DFT results

Ca2MgPt4Sn3 (P-4m2), neutral Sn-on-Pt antisite (site 2 of 3), 30-atom cell, from the pure elements by DFT-PBEsol -> defect formation energy 1.16 eV
orthorhombic B1 Ga1 Mn1(110) surface (Cmmm), film 5.5 angstroms in thickness by DFT-r2SCAN (remark: doubtful: the cells may be in different spin or electronic states, so their differences needn't come from the stated change) -> density of states within about 0.2 eV of the Fermi level 0.233 states/eV per atom, spin polarisation near the Fermi level -8.54 %
tetragonal ordered CaPbTe₁.₅S₀.₅ (I4/mmm) by DFT-r2SCAN (remark: doubtful: the cell and its end members may not have kept one structure) -> energy of mixing from CaPbTe2 and CaPbS2 in the P4/mmm structure 46.77 meV/atom
La6Co2Pd, (11-20) film, about 14 Å thick ({10-10} on the underlying hexagonal axes), with Y for the outermost La by DFT-PBEsol -> mean distance to the nearest neighbour 2.648 Å, height between the outermost atoms 12.07 Å, distance from a replaced site to the nearest atom of the rest of the film 2.525 Å
tetragonal Ag3 Al4 Ga1 Sr2 (P4̄m2), Zr_Sr, 25% Zr substitution by DFT-r2SCAN -> density of states within about 0.4 eV of the Fermi level 0.399 states/eV per atom
triclinic ordered Zn₀.₃₇₅Cd₀.₆₂₅Te (P1) by optB88-vdW (remark: doubtful: it includes the strain energy of another functional's geometry) -> energy of mixing from ZnTe and CdTe in the I4/m structure 3.952 meV/atom
monoclinic molybdenum(VI) dichloride dioxide (Cc), neutral Moᵢ, supercell size: 30 atoms, reference: pure elements by r2SCAN+rVV10 -> defect formation energy 0.01 eV
monoclinic ordered YTa₀.₅Nb₀.₅Se₄ (C2) by MACE-MPA-0 (machine-learned potential) -> bulk modulus 49 GPa
monoclinic Cl1 In1 S4 Sb2 (C2/m) by r2SCAN+D3(BJ) -> energy of formation -0.66 eV per atom
monoclinic Mn3 Na1 O6 (C2/m) by DFT-r2SCAN -> largest spin moment on one atom 2.549 μB
orthorhombic ordered Mg₀.₄Cd₀.₆S₀.₂Te₀.₈(100) surface (Imm2), film 4.5 angstroms in thickness by DFT-r2SCAN -> computed smallest direct gap 2.896 eV
B11 TiAu (P4/nmm), (100) surface, 8.3 Å film by r2SCAN+SOC -> surface energy 2.06 J/m²
monoclinic Ga1 In2 N6 Sc3 (Pm), Cd_Sc (site 3 of 3), 1-in-12 replacement by DFT-HSE06 (remark: doubtful: it includes the strain energy of another functional's geometry) -> substitution energy 6.93 eV
monoclinic Ca1 Cs2 S1 Se3 Zn2 (Cm) by DFT-r2SCAN -> mean electron mass 0.29 electron masses
triclinic Cu1 K1 Mg1 S2 (P1̄), Bi_S, 1-in-12 replacement by DFT-PBEsol (remark: doubtful: it relaxed to a cell whose proportions differ from the given one's by over 8%) -> computed widest gap near the Fermi level 1.415 eV, computed gap between filled and empty levels 0.103 eV
monoclinic ordered LaHf₀.₅Zr₀.₅Pt (C2/c), neutral Pt_Hf, supercell of 24 atoms by DFT-PBEsol -> density of states within about 0.4 eV of the Fermi level 0.958 states/eV per atom